First-principles data

Pca2_1 HfO2 (111) slab in vacuum (3 cation layers), polarization along c, per 45 Å² cell: 4 H2O on each side, 1 H⁺ removed from the positive side and added to the negative side by LDA on r2SCAN+rVV10 geometries (remark: not checked against measurements) → surface formation energy (mean of both faces, relative to the crystal and free H2O at 0 K) -0.8 J/m2, energy with respect to the bulk monoclinic (P21/c) phase and isolated H2O at 0 K -303.4 meV per cation, relative energy of the parent bulk polymorph, referenced to bulk monoclinic P21/c 48.6 meV per cation, E_ads(H2O) per cell vs. the bare slab (negative = favourable) -13.130 eV
MoSi2, (1 1 -1) surface, C11b structure, unreconstructed, vicinal to (110), second lowest-energy edge termination in PBEsol at midway chemical potentials, whose least coordinated atom is Si with 5 neighbours, stoichiometric by DFT (PBEsol) (remark: not checked against measurements) → surface formation energy 2.7 J/m2
Pca2_1 ZrO2 (110) slab in vacuum (8 cation layers), polar c axis, 3 NH substituting for O per face in a 37 Å² surface cell by PBEsol on r2SCAN+rVV10 geometries (remark: not checked against measurements) → surface formation energy (mean of both faces, relative to the crystal and free NH3 and H2O at 0 K) 2.8 J/m2, energy with respect to the bulk monoclinic (P21/c) phase and isolated NH3 and H2O molecules at 0 K 871.7 meV per cation, relative energy of the parent bulk polymorph, referenced to bulk monoclinic P21/c 52.3 meV per cation, formation energy per NH replacing one O of the pristine slab, using NH3 and producing H2O (negative if favorable) 1.005 eV
a free-standing (112) film of 8 cation layers cut from tetragonal (P42/nmc) Hf0.5Zr0.5O2, indexed on a 3.6 × 3.6 × 5.2 Å cell, Hf and Zr in alternate planes, with 1 × (3 O replaced by 2 N) on each face per 37 Å² cell by LDA on r2SCAN+rVV10 geometries (remark: not checked against measurements; it may have no barrier to the lower form; only metastable) → surface formation energy (mean of both faces, relative to the crystal and free NH3 and H2O at 0 K) 3.7 J/m2, energy with respect to the bulk monoclinic (P21/c) phase and isolated NH3 and H2O molecules at 0 K 1151.6 meV per cation, magnitude of the vacuum potential step across the slab 0.07 eV